C at the asymmetric 31° grain boundary (-5 -3 4)/(-3 2 1) in θ-CuAl2 (minimum-energy arrangement found, solute density 5.44 atoms nm⁻²) was studied in r2SCAN meta-GGA (remark: not checked against measurements; the solute changed the boundary's structure; a lower structure may exist), where its mean E_seg per solute atom (vs. most stable site in bulk CuAl2, negative = bound) equals -0.68 eV.